amorphous SiO2 with 4.1 OH per nm², reaction O-H* + O-Mg(C5H5)* → (O)2Mg* + CpH (later ligand exchange; following O-H* + MgCp2 → O-Mg(C5H5)* + CpH; the grafted Mg is bonded to one O and one OH of the surface), 1.45 nm² cell by rev-vdW-DF2//r2SCAN+rVV10 (remark: not checked against measurements; one patch of a glass that a learned potential made) -> ΔE_rxn (separated products) 1.31 eV, overall reaction energy to separated products, best site found 1.35 eV, E_rxn, adsorbed final state, no desorption 0.09 eV, E_des of the gaseous product 1.22 eV
cyclo[CH2CH2CH2CH2CH2CH2]* → cyclo[CH2CH2CH2CH2CH2CH]* + H* on N/Ti-terminated TiN(100) by rev-vdW-DF2 (remark: not checked against measurements) -> reaction energy for separately adsorbed reactants and products 1.08 eV